DFT results

According to TPSS, cubic Mg₆GeO₈ (Fm3̄m) has an E_f of -2.6 eV atom⁻¹.